{"formula": "Mn4Al4SiGe3", "sg": "I4mm", "xc": "PBEsol", "formation energy referenced to the P4/nmm phases of MnAlGe and MnAlSi [meV per atom]": 1.066, "Poisson's ratio (Voigt–Reuss–Hill average)": 0.293, "longitudinal sound speed in the polycrystalline material [km s⁻¹]": 6.439, "polycrystalline transverse sound velocity [km s⁻¹]": 3.485, "Debye temperature from elastic constants [K]": 478.4}